Calculated properties

According to transition-state theory on r2SCAN+rVV10 with PBEsol's prefactor, an isolated Rh adatom at an Ag-alloyed B-type step edge on Rh(111) (Ag in alternate edge sites) (remark: this method missed its lab check on barriers; the adatom is metastable, as it's lower once it enters or rearranges the surface; the slab's magnetism may be an artefact; the added element's arrangement is assumed) has a periphery-diffusion hopping rate per path along the foot of the step at 25 °C of 12 s⁻¹, a periphery-diffusion hopping rate per path along the foot of the step at 100 °C of 2100 s⁻¹, a periphery-diffusion hopping rate per path along the foot of the step at 250 °C of 810000 s⁻¹ and a periphery-diffusion hopping rate per path along the foot of the step at 400 °C of 2.2e+07 s⁻¹.
At the transition-state theory on RPBE with r2SCAN+rVV10's prefactor level, one adsorbed Mo atom at a step along the close-packed direction of Mo(110) with an alternating Mo–Al edge (remark: the same calculation in r2SCAN+rVV10 missed its lab check on barriers; the adatom is metastable, as it's lower once it enters or rearranges the surface; the added element's arrangement is assumed) shows a periphery-diffusion hopping rate per path along the foot of the step at 25 °C of 8.4 s⁻¹, a periphery-diffusion hopping rate per path along the foot of the step at 100 °C of 1600 s⁻¹, a periphery-diffusion hopping rate per path along the foot of the step at 250 °C of 650000 s⁻¹ and a periphery-diffusion hopping rate per path along the foot of the step at 400 °C of 1.8e+07 s⁻¹.
At the transition-state theory on r2SCAN+rVV10 level, an isolated Cu adatom at an In-alloyed B-type step edge on Cu(111) (In in alternate edge sites) (remark: this method missed its lab check on barriers; the adatom is metastable, as it's lower once it enters or rearranges the surface; the added element's arrangement is assumed) shows a periphery-diffusion hopping rate per path along the foot of the step at 25 °C of 1.4e+06 s⁻¹, a periphery-diffusion hopping rate per path along the foot of the step at 100 °C of 2.5e+07 s⁻¹, a periphery-diffusion hopping rate per path along the foot of the step at 250 °C of 7.1e+08 s⁻¹ and a periphery-diffusion hopping rate per path along the foot of the step at 400 °C of 4.5e+09 s⁻¹.
According to transition-state theory on r2SCAN+rVV10 with PBEsol's prefactor, a single Ru adatom at a square-microfacet (A-type) step on Ru(0001) with Sb occupying every third site along its edge (remark: this method missed its lab check on barriers; the adatom is metastable, as it's lower once it enters or rearranges the surface; functionals disagree on its spin; the slab's magnetism may be an artefact; the added element's arrangement is assumed) has a periphery-diffusion hopping rate per path along the foot of the step at 25 °C of 7.3e-11 s⁻¹, a periphery-diffusion hopping rate per path along the foot of the step at 100 °C of 3e-06 s⁻¹, a periphery-diffusion hopping rate per path along the foot of the step at 250 °C of 0.55 s⁻¹ and a periphery-diffusion hopping rate per path along the foot of the step at 400 °C of 450 s⁻¹.
At the transition-state theory on PBEsol with r2SCAN+rVV10's prefactor level, an isolated Ru adatom at the A step of stepped Ir(111) (square microfacet) (remark: the same calculation in r2SCAN+rVV10 missed its lab check on barriers; functionals disagree on its spin) shows a periphery-diffusion hopping rate per path along the foot of the step at 25 °C of 1.9e-08 s⁻¹, a periphery-diffusion hopping rate per path along the foot of the step at 100 °C of 0.00026 s⁻¹, a periphery-diffusion hopping rate per path along the foot of the step at 250 °C of 13 s⁻¹ and a periphery-diffusion hopping rate per path along the foot of the step at 400 °C of 5300 s⁻¹.
According to transition-state theory on r2SCAN+rVV10 with PBEsol's prefactor, an isolated platinum adatom at an A step on Pt(111) (remark: this method missed its lab check on barriers; the slab's magnetism may be an artefact) has a periphery-diffusion hopping rate per path along the foot of the step at 25 °C of 0.0069 s⁻¹, a periphery-diffusion hopping rate per path along the foot of the step at 100 °C of 6.2 s⁻¹, a periphery-diffusion hopping rate per path along the foot of the step at 250 °C of 15000 s⁻¹ and a periphery-diffusion hopping rate per path along the foot of the step at 400 °C of 1.1e+06 s⁻¹.